First-principles data

We ran r2SCAN+rVV10 on FeGa2O4 (Fd-3m) (remark: the magnetic order is undecided) and found that its largest atomic moment is 3.26 μB and its magnetisation is 0.00 T. We ran r²SCAN on Co₈Ce₃P₆ (Cmmm, no. 65) and found that its largest atomic moment is 1.75 μB, its magnetisation is 0.07 T and its size of the spin polarisation at Fermi level is 25 %. We ran r²SCAN on Ga₅Pt₂Gd (Immm, no. 71) (remark: the magnetic order is undecided) and found that its largest atomic moment is 7.06 μB, its magnetisation is 0.00 T, its size of the spin polarisation at Fermi level is 0.0 % and its lead of parallel spins over the best other order is -3 meV per magnetic atom. We ran r2SCAN+U on Cr₄O₈H₃ (Cm, no. 8) and found that its largest atomic moment is 2.35 μB, its magnetisation is 1.05 T, its size of the spin polarisation at Fermi level is 100 % and its lead of parallel spins over the best other order is 7 meV per magnetic atom. We ran r2SCAN+rVV10 on Mn₂UC (P4/nmm, no. 129) and found that its largest atomic moment is 3.33 μB, its magnetisation is 0.42 T and its size of the spin polarisation at Fermi level is 18 %. When Be₂GdGeSi (I4mm, no. 107) is calculated with r²SCAN, the largest atomic moment is 7.09 μB, the magnetisation is 0.00 T, the size of the spin polarisation at Fermi level is 0.0 % and the lead of parallel spins over the best other order is -27 meV per magnetic atom. When Pa₃ThSb₅ (P6₃/mcm, no. 193) is calculated with r2SCAN+rVV10, the largest atomic moment is 1.17 μB, the magnetisation is 0.22 T, the size of the spin polarisation at Fermi level is 90 % and the lead of parallel spins over the best other order is 23 meV per magnetic atom. When MnLa₃N₅ (I4/mcm, no. 140) is calculated with PBE, the largest atomic moment is 0.53 μB, the magnetisation is 0.07 T, the size of the spin polarisation at Fermi level is 69 % and the lead of parallel spins over the best other order is 10 meV per magnetic atom.